Within rVV10, InGa3TeSe3 [Cm] is found to have a ΔEf of -0.45 eV per atom.
Pd2Ag7 [P-31m, No. 162] was studied in DFT (r2SCAN), where its ΔEf equals -0.05 eV per atom.
Within DFT (r2SCAN), a two-dimensional (2D) nanosheet of Mo2SeTe3 [C2/m, No. 12] (1-layer) (remark: doubtful: it includes the strain energy of another functional's geometry) is found to have a ΔEf of -0.38 eV per atom.
kotulskite (PdTe) [P63/mmc, No. 194] was studied in SCAN+rVV10, where its ΔEf equals -0.42 eV per atom. When PdTe (P63/mmc) is measured, the formation enthalpy is -37.7 kJ/mol, or -0.195 eV/atom (kotulskite, 298.15 K).
Within BEEF-vdW, Ti4Ag3 [I4/mmm, No. 139] (remark: doubtful: it includes the strain energy of another functional's geometry) is found to have a ΔEf of -0.03 eV per atom.
ZnGaAlO4 [Imma, No. 74] was studied in DFT-PBEsol, where its ΔEf equals -2.31 eV per atom.
Within DFT-PBEsol, SrTeO4 [P2/c, No. 13] is found to have a ΔEf of -1.80 eV per atom.
Na2ScSbS4 [P2/m, No. 10] was studied in SG4, where its ΔEf equals -1.17 eV per atom.
Within DFT (LDA), WMoS2Se2 [Pmc21, No. 26] (remark: doubtful: it includes the strain energy of another functional's geometry) is found to have a ΔEf of -0.87 eV per atom.
Within rev-vdW-DF2, a sheet of In2Ga2S3Se [Cm] (1 layer) is found to have a ΔEf of -0.56 eV per atom.
Mg2Zn2SSeTe2 [P-4] was studied in DFT-PBEsol, where its ΔEf equals -0.79 eV per atom.
RbCaVCl6 [P312, No. 149] was studied in DFT (r2SCAN), where its ΔEf equals -2.11 eV per atom.
Ba2VO4 [I4/mmm, No. 139] was studied in MS0 (remark: doubtful: it includes the strain energy of another functional's geometry), where its ΔEf equals -2.95 eV per atom.
Within DFT (LDA), SrCaPt8B2 [P6/mmm, No. 191] (remark: doubtful: it includes the strain energy of another functional's geometry) is found to have a ΔEf of -0.68 eV per atom.
Cu2CdO4 [I41/a, No. 88] was studied in DFT-PBEsol, where its ΔEf equals -0.74 eV per atom.
Within vdW-DF2, PbZnSe2 [P63mc, No. 186] (remark: doubtful: it includes the strain energy of another functional's geometry) is found to have a ΔEf of -0.55 eV per atom.
Within DFT (r2SCAN), HfZr2SnO8 [P-42m] is found to have a ΔEf of -3.30 eV per atom.
Within DFT (r2SCAN), LaYNi2O5 [Pm] is found to have a ΔEf of -2.56 eV per atom.
Within MACE-MPA-0 (machine-learned potential), ScHfZrTi5 [Amm2, No. 38] is found to have a ΔEf of 0.04 eV per atom.
InAl3As2Sb2 [Cm, No. 8] was studied in DFT-PBEsol, where its ΔEf equals -0.19 eV per atom.
Within DFT (LDA), HfNiGe [F-43m, No. 216] (remark: doubtful: it includes the strain energy of another functional's geometry) is found to have a ΔEf of -0.83 eV per atom.
Within DFT-PBEsol, PtSTe [P21/m, No. 11] is found to have a ΔEf of -0.37 eV per atom.
Zr3GaC [Cmcm, No. 63] was studied in DFT (r2SCAN), where its ΔEf equals -0.81 eV per atom.
Ru6Co8CuAg [P1] was studied in PET-OMat-S (machine-learned potential), where its ΔEf equals 0.22 eV per atom.
Ti2Mo2CN [Imm2, No. 44] was studied in DFT (LDA) (remark: doubtful: it includes the strain energy of another functional's geometry), where its ΔEf equals -0.77 eV per atom.
Within rVV10, a two-dimensional (2D) nanosheet of CoSb2F12 [P-1, No. 2] (1-layer) is found to have a ΔEf of -2.19 eV per atom.
Sr7Ca3 [P-1, No. 2] was studied in PET-MAD-S 1.6 (machine-learned potential), where its ΔEf equals 0.01 eV per atom.
Within DFT-PBEsol, Ba2Zr3O8 [C2/m] is found to have a ΔEf of -3.38 eV per atom.
SrGaSb [Pnma] was studied in vdW-DF2 (remark: doubtful: it includes the strain energy of another functional's geometry), where its ΔEf equals -0.68 eV per atom.
Within r2SCAN+SOC, Ir2Si [Fm-3m, No. 225] (remark: doubtful: it includes the strain energy of another functional's geometry) is found to have a ΔEf of -0.51 eV per atom.
Within MACE-MPA-0 (machine-learned potential), Li3AlGa2O6 [Cm, No. 8] is found to have a ΔEf of -2.19 eV per atom.
Zr2NbTe6 [C2/m, No. 12] was studied in r2SCAN+D3(BJ), where its ΔEf equals -0.84 eV per atom.